Simulation summary

Crystal & Case & Method & Remark & Isotropic ¹¹B hyperfine coupling constant [MHz] & ¹¹B anisotropic hyperfine constant b (A∥ = a + 2b) [MHz] \\
\hline
zincblende BN & Mn on the B site, charge -1, spin 5/2, about Td symmetry, nucleus: B with 4 N at 1.56 to 1.57 Å, 4.44 Å from the atom with the most spin, mean of 12 alike & hybrid DFT (HSE06) & in a test radical the isotropic part was over 25% off the all-electron value & -0.02 & 0.28 \\